Simulation summary

Within PBE, Be2B3 (R-3m) is found to have a modulus of rigidity of 174 GPa and a Young's modulus of 398 GPa. Cu₄MgSn (F4̄3m) was studied in r²SCAN, where its modulus of rigidity equals 65 GPa and its Young's modulus equals 164 GPa.